{"compound": "AgYO2", "space_group": "R-3m", "system": "(01-12) slab, against: InP", "method": "r2SCAN meta-GGA", "E_vac − E_VBM (semilocal DFT) [eV]": 5.39, "EA (semi-local DFT) [eV]": 2.53}
{"compound": "AlScLu", "space_group": "P4mm", "method": "r2SCAN meta-GGA", "average volume per atom [A^3/atom]": 22.6}
{"compound": "CuBiPbO2Te", "space_group": "P4/nmm", "method": "HSE06 hybrid DFT", "calculated energy band gap [eV]": 0.23}
{"compound": "GaInAs2", "space_group": "Pna21", "method": "r2SCAN+rVV10", "average volume per atom [A^3/atom]": 25.1}
{"compound": "Be8Zn2Se7S3", "space_group": "P2", "method": "r2SCAN+rVV10", "remark": "no self-trapped carrier was found", "hole self-trapping energy [eV]": 0.00}
{"compound": "Be3Zn2Te5", "space_group": "P21", "method": "DD-r2SCANH with spin-orbit coupling", "bandgap difference (lowest direct − fundamental, DD-r2SCANH) [eV]": 0.18}
{"compound": "Ag8MgAl7O16", "space_group": "C2/m", "method": "r2SCAN meta-GGA", "shear modulus [GPa]": 62, "elastic modulus (E) [GPa]": 165}
{"compound": "LiSbSeS", "space_group": "Pnma", "method": "r2SCAN+rVV10", "net magnetization [μB per atom]": 0.00}